Relaxed structures from a DFT study of Rh on Al's site at the 1/2⟨110⟩ 60° dislocation in Al (Fm-3m)

They can include metastable forms and reference structures, such as a clean host or a free molecule. Learned potentials proposed many of the starting structures, and made any amorphous part.

The defect in the dipole's cell (Al629Rh), relaxed in PBEsol with the first 423 atoms held:
630
Lattice="43.3893 0 -0.7098 1.2841 27.7781 0.7352 0 0 8.5178" pbc="T T T"
Al 42.283 10.453 -0.291
Al 39.009 12.646 -0.262
Al 27.617 3.15 -0.191
Al 22.583 3.271 -0.233
Al 24.313 5.518 -0.17
Al 40.767 8.048 -0.192
Al 37.442 10.248 -0.186
Al 36.067 0.99 -0.058
Al 32.639 3.179 -0.118
Al 37.671 3.33 -0.068
Al 29.294 5.449 -0.14
Al 34.268 5.519 -0.109
Al 39.254 5.678 -0.104
Al 26.018 7.792 -0.125
Al 30.944 7.769 -0.119
Al 21.109 7.94 -0.125
Al 35.867 7.873 -0.133
Al 41.154 1.187 -0.003
Al 42.734 3.523 -0.03
Al 2.209 8.272 0.344
Al 3.698 10.674 0.251
Al 0.896 5.864 0.652
Al 2.873 1.386 0.794
Al 4.491 3.717 0.83
Al 39.265 24.295 0.781
Al 44.328 24.488 0.819
Al 40.845 26.63 0.753
Al 41.233 19.77 0.943
Al 42.745 22.14 0.854
Al 8.019 1.49 0.991
Al 42.991 15.171 1.014
Al 39.718 17.365 1.043
Al 18.273 1.177 1.109
Al 13.153 1.408 1.09
Al 9.747 3.768 1.118
Al 6.125 5.994 1.135
Al 41.42 12.756 1.096
Al 38.171 14.949 1.142
Al 25.104 3.194 1.203
Al 20.053 3.373 1.179
Al 14.944 3.61 1.175
Al 21.814 5.596 1.242
Al 43.195 8.152 1.166
Al 39.868 10.345 1.187
Al 36.594 12.546 1.214
Al 33.527 0.907 1.316
Al 30.129 3.143 1.265
Al 35.153 3.246 1.332
Al 26.805 5.466 1.262
Al 31.78 5.468 1.298
Al 36.758 5.592 1.316
Al 16.768 5.804 1.251
Al 41.759 5.77 1.322
Al 11.492 6.012 1.274
Al 28.48 7.762 1.299
Al 33.406 7.808 1.298
Al 23.559 7.853 1.292
Al 18.676 8.045 1.302
Al 38.322 7.954 1.264
Al 13.914 8.303 1.338
Al 35.008 10.167 1.269
Al 38.609 1.086 1.392
Al 40.196 3.424 1.367
Al 9.278 8.399 1.398
Al 15.6 10.571 1.396
Al 17.28 12.84 1.433
Al 10.841 10.766 1.463
Al 12.485 13.056 1.479
Al 14.131 15.335 1.505
Al 9.285 15.421 1.545
Al 15.8 17.611 1.541
Al 2.543 26.828 1.519
Al 4.59 8.361 1.597
Al 6.091 10.733 1.584
Al 7.673 13.087 1.55
Al 4.438 15.35 1.617
Al 1.169 17.57 1.647
Al 6.042 17.709 1.586
Al 10.927 17.733 1.557
Al 2.744 19.945 1.594
Al 12.593 20.028 1.586
Al 7.667 20.05 1.58
Al 4.342 22.299 1.57
Al 14.298 22.302 1.631
Al 9.317 22.37 1.6
Al 5.97 24.639 1.578
Al 7.621 26.969 1.622
Al 2.851 12.971 1.67
Al 16.026 24.549 1.694
Al 10.992 24.67 1.651
Al 12.698 26.944 1.728
Al 1.298 10.569 1.763
Al 17.784 26.762 1.766
Al 1.9 3.621 2.147
Al 38.295 26.529 2.14
Al 0.314 1.288 2.159
Al 3.465 5.945 2.217
Al 41.802 24.394 2.223
Al 43.389 26.731 2.198
Al 5.437 1.463 2.298
Al 43.678 19.864 2.326
Al 40.24 22.048 2.268
Al 7.12 3.751 2.441
Al 43.83 12.869 2.449
Al 42.132 17.473 2.403
Al 38.805 19.665 2.425
Al 15.714 1.298 2.523
Al 10.59 1.477 2.476
Al 42.283 10.453 2.548
Al 40.58 15.061 2.495
Al 27.617 3.15 2.649
Al 22.583 3.271 2.606
Al 17.508 3.488 2.596
Al 12.357 3.721 2.583
Al 40.767 8.048 2.648
Al 39.009 12.646 2.577
Al 32.639 3.179 2.722
Al 29.294 5.449 2.7
Al 24.312 5.518 2.669
Al 34.268 5.519 2.73
Al 19.304 5.694 2.663
Al 39.254 5.678 2.736
Al 14.176 5.92 2.684
Al 8.78 6.023 2.666
Al 26.018 7.792 2.714
Al 30.943 7.769 2.72
Al 21.109 7.94 2.714
Al 35.867 7.873 2.706
Al 16.274 8.166 2.736
Al 37.442 10.248 2.653
Al 36.067 0.99 2.781
Al 41.154 1.187 2.837
Al 37.671 3.33 2.771
Al 42.734 3.523 2.809
Al 11.592 8.408 2.785
Al 17.988 10.436 2.791
Al 13.221 10.698 2.846
Al 6.946 8.365 2.88
Al 8.466 10.761 2.934
Al 14.886 12.964 2.875
Al 10.078 13.096 2.929
Al 11.711 15.399 2.942
Al 5.264 13.044 3.023
Al 6.861 15.402 2.995
Al 3.602 17.651 3.031
Al 8.484 17.739 2.988
Al 13.367 17.689 2.969
Al 5.204 20.01 3.003
Al 15.051 19.967 3.008
Al 10.131 20.057 3.002
Al 1.852 22.226 2.984
Al 6.83 22.35 3.002
Al 11.806 22.353 3.037
Al 3.457 24.572 2.968
Al 8.481 24.676 3.034
Al 5.082 26.911 2.983
Al 3.698 10.674 3.091
Al 2.017 15.271 3.087
Al 13.506 24.626 3.097
Al 10.161 26.978 3.105
Al 2.209 8.272 3.184
Al 15.237 26.868 3.173
Al 0.896 5.864 3.491
Al 2.873 1.386 3.633
Al 39.265 24.295 3.62
Al 40.845 26.63 3.592
Al 4.491 3.717 3.669
Al 42.745 22.14 3.694
Al 44.328 24.488 3.658
Al 8.019 1.49 3.83
Al 41.233 19.77 3.782
Al 18.273 1.177 3.948
Al 13.153 1.408 3.929
Al 41.42 12.756 3.935
Al 42.991 15.171 3.853
Al 39.718 17.365 3.882
Al 25.104 3.194 4.042
Al 20.053 3.373 4.018
Al 14.944 3.61 4.014
Al 9.747 3.768 3.958
Al 6.125 5.994 3.974
Al 43.195 8.152 4.005
Al 39.868 10.345 4.027
Al 38.171 14.949 3.981
Al 30.129 3.143 4.105
Al 26.805 5.466 4.102
Al 31.78 5.468 4.137
Al 21.814 5.596 4.082
Al 16.768 5.804 4.09
Al 11.492 6.012 4.114
Al 28.48 7.762 4.138
Al 33.406 7.808 4.137
Al 23.559 7.853 4.131
Al 18.676 8.045 4.142
Al 38.322 7.954 4.104
Al 35.008 10.167 4.108
Al 36.594 12.546 4.053
Al 33.527 0.907 4.155
Al 38.609 1.086 4.231
Al 35.153 3.246 4.171
Al 40.196 3.424 4.206
Al 36.758 5.592 4.155
Al 41.759 5.77 4.161
Al 13.914 8.303 4.177
Al 9.278 8.399 4.238
Al 15.6 10.571 4.235
Al 10.841 10.766 4.302
Al 17.28 12.84 4.272
Al 12.485 13.056 4.318
Al 14.131 15.335 4.344
Al 4.59 8.361 4.436
Al 6.091 10.733 4.423
Al 7.673 13.087 4.389
Al 9.285 15.421 4.384
Al 15.8 17.611 4.38
Al 6.042 17.709 4.425
Al 10.927 17.733 4.397
Al 2.744 19.945 4.433
Al 12.593 20.028 4.425
Al 7.667 20.05 4.419
Al 4.342 22.299 4.409
Al 9.317 22.37 4.44
Al 5.97 24.639 4.417
Al 2.543 26.828 4.358
Al 2.851 12.971 4.509
Al 4.438 15.35 4.456
Al 1.169 17.57 4.487
Al 14.298 22.302 4.47
Al 16.026 24.549 4.533
Al 10.992 24.67 4.49
Al 7.621 26.969 4.461
Al 1.298 10.569 4.602
Al 17.784 26.762 4.605
Al 12.698 26.944 4.567
Al 0.314 1.288 4.998
Al 1.9 3.621 4.986
Al 38.295 26.529 4.98
Al 43.389 26.731 5.037
Al 5.437 1.463 5.137
Al 3.465 5.945 5.056
Al 40.24 22.048 5.107
Al 41.802 24.394 5.062
Al 42.132 17.473 5.243
Al 43.678 19.864 5.165
Al 10.59 1.477 5.316
Al 7.12 3.751 5.281
Al 43.83 12.869 5.289
Al 40.58 15.061 5.334
Al 38.805 19.665 5.265
Al 15.714 1.298 5.362
Al 22.583 3.271 5.445
Al 17.508 3.488 5.436
Al 12.357 3.721 5.422
Al 42.283 10.453 5.387
Al 39.009 12.646 5.417
Al 27.617 3.15 5.488
Al 29.294 5.449 5.539
Al 24.312 5.518 5.508
Al 19.304 5.694 5.502
Al 14.176 5.92 5.523
Al 8.78 6.023 5.506
Al 35.867 7.873 5.545
Al 40.767 8.048 5.487
Al 37.442 10.248 5.493
Al 36.067 0.99 5.62
Al 32.639 3.179 5.561
Al 37.671 3.33 5.61
Al 42.734 3.523 5.648
Al 34.268 5.519 5.57
Al 39.254 5.678 5.575
Al 26.018 7.792 5.553
Al 30.944 7.769 5.56
Al 21.109 7.94 5.553
Al 16.274 8.166 5.576
Al 11.592 8.408 5.624
Al 17.988 10.436 5.63
Al 41.154 1.187 5.676
Al 6.946 8.365 5.72
Al 13.221 10.698 5.685
Al 14.886 12.964 5.714
Al 8.466 10.761 5.773
Al 10.078 13.096 5.768
Al 6.861 15.402 5.835
Al 11.711 15.399 5.781
Al 8.484 17.739 5.827
Al 13.367 17.689 5.809
Al 5.204 20.01 5.842
Al 15.051 19.967 5.847
Al 10.131 20.057 5.841
Al 1.852 22.226 5.823
Al 6.83 22.35 5.841
Al 3.457 24.572 5.807
Al 5.082 26.911 5.823
Al 3.698 10.674 5.93
Al 5.264 13.044 5.863
Al 2.017 15.271 5.926
Al 3.602 17.651 5.871
Al 11.806 22.353 5.877
Al 13.506 24.626 5.936
Al 8.481 24.676 5.873
Al 10.161 26.978 5.945
Al 2.209 8.272 6.023
Al 15.237 26.868 6.012
Al 0.896 5.864 6.33
Al 40.845 26.63 6.432
Al 2.873 1.386 6.472
Al 4.491 3.717 6.508
Al 42.745 22.14 6.533
Al 39.265 24.295 6.459
Al 44.328 24.488 6.497
Al 41.233 19.77 6.622
Al 8.019 1.49 6.669
Al 42.991 15.171 6.692
Al 39.718 17.365 6.722
Al 18.273 1.177 6.787
Al 13.153 1.408 6.769
Al 9.747 3.768 6.797
Al 6.125 5.994 6.814
Al 43.195 8.152 6.845
Al 41.42 12.756 6.775
Al 38.171 14.949 6.82
Al 30.129 3.143 6.944
Al 25.104 3.194 6.882
Al 20.053 3.373 6.858
Al 14.944 3.61 6.853
Al 26.805 5.466 6.941
Al 21.814 5.596 6.921
Al 16.768 5.804 6.929
Al 38.322 7.954 6.943
Al 35.008 10.167 6.948
Al 39.868 10.345 6.866
Al 36.594 12.546 6.893
Al 33.527 0.907 6.995
Al 35.153 3.246 7.01
Al 40.196 3.424 7.046
Al 31.78 5.468 6.976
Al 36.758 5.592 6.995
Al 41.759 5.77 7
Al 11.493 6.012 6.953
Al 28.48 7.762 6.977
Al 33.406 7.808 6.976
Al 23.559 7.853 6.971
Al 18.676 8.045 6.981
Al 13.914 8.303 7.016
Al 38.609 1.086 7.071
Al 9.278 8.399 7.077
Al 15.6 10.571 7.074
Al 10.841 10.766 7.142
Al 17.28 12.84 7.112
Al 7.673 13.087 7.228
Al 12.485 13.056 7.157
Al 14.131 15.335 7.183
Al 9.285 15.421 7.223
Al 15.8 17.611 7.219
Al 10.927 17.733 7.236
Al 4.342 22.299 7.248
Al 2.543 26.828 7.197
Al 4.59 8.361 7.275
Al 6.091 10.733 7.262
Al 2.851 12.971 7.348
Al 4.438 15.35 7.295
Al 1.169 17.57 7.326
Al 6.042 17.709 7.265
Al 2.744 19.945 7.273
Al 12.593 20.028 7.264
Al 7.667 20.05 7.258
Al 14.298 22.302 7.31
Al 9.317 22.37 7.279
Al 5.97 24.639 7.256
Al 10.992 24.67 7.33
Al 7.621 26.969 7.301
Al 1.298 10.569 7.442
Al 16.026 24.549 7.372
Al 17.784 26.762 7.445
Al 12.698 26.944 7.406
Al 0.314 1.288 7.838
Al 1.9 3.621 7.826
Al 38.295 26.529 7.819
Al 3.465 5.945 7.895
Al 40.24 22.048 7.947
Al 41.802 24.394 7.901
Al 43.389 26.731 7.876
Al 5.437 1.463 7.977
Al 43.678 19.864 8.005
Al 7.12 3.751 8.12
Al 43.83 12.869 8.128
Al 42.132 17.473 8.082
Al 38.805 19.665 8.104
Al 15.714 1.298 8.202
Al 10.59 1.477 8.155
Al 40.58 15.061 8.174
Al 17.508 3.488 8.275
Al 12.357 3.721 8.262
Al 19.304 5.694 8.341
Al 8.78 6.023 8.345
Al 14.176 5.92 8.362
Al 16.274 8.166 8.415
Al 11.592 8.408 8.464
Al 17.988 10.436 8.47
Al 13.221 10.698 8.524
Al 6.946 8.365 8.559
Al 8.466 10.761 8.613
Al 14.886 12.964 8.553
Al 10.078 13.096 8.607
Al 11.711 15.399 8.621
Al 13.367 17.689 8.648
Al 3.457 24.572 8.647
Al 5.264 13.044 8.702
Al 6.861 15.402 8.674
Al 3.602 17.651 8.71
Al 8.484 17.739 8.667
Al 5.204 20.01 8.681
Al 15.051 19.967 8.687
Al 10.131 20.057 8.68
Al 1.852 22.226 8.663
Al 6.83 22.35 8.681
Al 11.806 22.353 8.716
Al 8.481 24.676 8.713
Al 5.082 26.911 8.662
Al 2.017 15.271 8.766
Al 13.506 24.626 8.776
Al 10.161 26.978 8.784
Al 15.237 26.868 8.852
Al 25.915 0.871 -0.265
Al 20.829 1.059 -0.305
Al 30.98 0.846 -0.156
Al 34.174 12.468 -0.157
Al 27.683 10.086 -0.099
Al 32.569 10.11 -0.125
Al 22.813 10.217 -0.081
Al 29.325 12.396 -0.088
Al 30.949 14.726 -0.091
Al 24.488 12.493 -0.046
Al 26.136 14.803 -0.023
Al 28.828 24.003 0.329
Al 23.653 24.22 0.292
Al 32.499 21.826 0.372
Al 25.466 26.394 0.372
Al 30.571 26.311 0.482
Al 34.115 24.105 0.648
Al 35.736 26.433 0.67
Al 37.714 21.955 0.813
Al 23.381 0.944 1.13
Al 36.394 19.55 1.111
Al 28.445 0.835 1.2
Al 34.909 17.15 1.21
Al 25.243 10.132 1.331
Al 30.126 10.082 1.312
Al 31.747 12.419 1.306
Al 33.35 14.775 1.275
Al 30.126 17.079 1.34
Al 20.392 10.317 1.353
Al 26.902 12.421 1.352
Al 22.073 12.592 1.391
Al 28.54 14.72 1.362
Al 23.726 14.857 1.425
Al 31.627 19.452 1.406
Al 18.943 15.118 1.469
Al 25.381 17.101 1.47
Al 20.634 17.397 1.507
Al 27.026 19.326 1.467
Al 22.377 19.674 1.554
Al 17.509 19.88 1.586
Al 29.797 21.768 1.623
Al 24.44 21.886 1.602
Al 19.299 22.126 1.641
Al 26.256 24.061 1.722
Al 21.098 24.338 1.704
Al 28.015 26.327 1.825
Al 22.9 26.524 1.778
Al 31.473 24.05 1.884
Al 33.162 26.352 2.015
Al 35.145 21.873 2.102
Al 36.708 24.199 2.157
Al 20.829 1.06 2.534
Al 37.312 17.251 2.536
Al 25.913 0.865 2.574
Al 35.761 14.849 2.628
Al 30.983 0.846 2.683
Al 27.684 10.091 2.743
Al 32.569 10.11 2.714
Al 34.174 12.469 2.681
Al 30.939 14.744 2.746
Al 32.506 17.087 2.708
Al 33.998 19.458 2.694
Al 22.811 10.211 2.76
Al 29.325 12.403 2.753
Al 24.483 12.486 2.794
Al 19.674 12.714 2.832
Al 26.133 14.753 2.823
Al 27.769 17.04 2.837
Al 21.336 14.993 2.87
Al 16.545 15.237 2.908
Al 23.013 17.265 2.907
Al 18.228 17.512 2.948
Al 29.294 19.411 2.9
Al 24.745 19.517 2.957
Al 19.958 19.78 2.996
Al 27.089 21.718 3.008
Al 21.839 22.023 3.05
Al 16.794 22.224 3.058
Al 23.668 24.205 3.124
Al 18.554 24.449 3.122
Al 32.479 21.821 3.207
Al 28.83 24.013 3.169
Al 25.467 26.387 3.217
Al 20.337 26.648 3.191
Al 30.575 26.307 3.321
Al 34.114 24.1 3.487
Al 35.731 26.431 3.508
Al 37.715 21.953 3.652
Al 36.394 19.547 3.949
Al 28.445 0.833 4.039
Al 23.38 0.944 3.97
Al 34.909 17.148 4.042
Al 31.749 12.419 4.14
Al 33.348 14.775 4.113
Al 25.244 10.13 4.17
Al 30.125 10.08 4.151
Al 20.392 10.317 4.192
Al 26.902 12.416 4.199
Al 22.073 12.592 4.234
Al 28.542 14.714 4.213
Al 30.123 17.074 4.217
Al 23.725 14.856 4.268
Al 18.944 15.118 4.309
Al 25.385 17.1 4.279
Al 31.635 19.448 4.259
Al 20.635 17.399 4.353
Al 27.021 19.345 4.384
Al 22.373 19.675 4.411
Al 17.509 19.881 4.425
Al 29.793 21.771 4.47
Al 24.421 21.895 4.457
Al 19.302 22.125 4.475
Al 21.095 24.342 4.54
Al 26.26 24.046 4.573
Al 22.901 26.526 4.611
Al 31.467 24.04 4.728
Al 28.015 26.32 4.668
Al 35.155 21.872 4.937
Al 33.16 26.349 4.853
Al 36.713 24.199 4.996
Al 25.915 0.869 5.416
Al 20.83 1.059 5.373
Al 37.312 17.251 5.374
Al 30.978 0.842 5.521
Al 34.174 12.468 5.521
Al 35.762 14.85 5.467
Al 32.525 17.08 5.546
Al 34.011 19.453 5.531
Al 27.682 10.084 5.583
Al 32.57 10.109 5.553
Al 22.815 10.215 5.599
Al 29.325 12.393 5.596
Al 24.489 12.489 5.635
Al 30.947 14.725 5.588
Al 19.677 12.718 5.672
Al 26.136 14.792 5.667
Al 21.341 15.002 5.71
Al 16.542 15.235 5.746
Al 27.776 17.08 5.71
Al 23.048 17.286 5.746
Al 18.225 17.51 5.789
Al 29.275 19.455 5.798
Al 24.781 19.575 5.842
Al 19.951 19.778 5.838
Al 27.066 21.658 5.9
Al 21.808 22.035 5.887
Al 16.794 22.223 5.897
Al 32.537 21.825 6.042
Al 28.815 23.989 6.016
Al 23.648 24.227 5.958
Al 18.553 24.449 5.96
Al 20.336 26.649 6.03
Al 25.471 26.387 6.058
Al 30.565 26.305 6.156
Al 34.13 24.111 6.323
Al 35.741 26.436 6.347
Al 37.715 21.955 6.492
Al 23.379 0.947 6.809
Al 36.397 19.55 6.789
Al 28.441 0.831 6.88
Al 34.912 17.147 6.886
Al 25.245 10.132 7.008
Al 30.128 10.077 6.99
Al 20.392 10.319 7.031
Al 26.902 12.437 7.036
Al 31.75 12.418 6.983
Al 33.356 14.772 6.955
Al 30.178 17.036 7.035
Al 22.077 12.6 7.072
Al 28.538 14.741 7.051
Al 23.734 14.873 7.105
Al 18.944 15.122 7.148
Al 25.417 17.183 7.134
Al 31.637 19.447 7.09
Al 20.649 17.401 7.189
Rh 27.031 19.288 7.156
Al 22.383 19.683 7.242
Al 17.506 19.881 7.265
Al 29.949 21.831 7.317
Al 24.325 21.939 7.3
Al 19.298 22.127 7.317
Al 26.252 24.019 7.401
Al 21.087 24.347 7.381
Al 28.009 26.311 7.505
Al 22.898 26.525 7.454
Al 31.522 24.086 7.569
Al 33.178 26.365 7.693
Al 35.144 21.873 7.778
Al 36.707 24.198 7.836
Al 37.312 17.251 8.214
Al 35.763 14.85 8.308
Al 32.528 17.08 8.391
Al 34.004 19.46 8.372
Al 19.676 12.718 8.51
Al 21.339 15.001 8.545
Al 27.776 17.089 8.483
Al 29.27 19.464 8.518
Al 16.542 15.235 8.586
Al 23.045 17.285 8.583
Al 18.225 17.509 8.624
Al 24.791 19.555 8.585
Al 27.07 21.661 8.635
Al 19.951 19.778 8.674
Al 21.81 22.032 8.734
Al 16.794 22.223 8.737
Al 18.554 24.448 8.8
Al 20.336 26.648 8.871
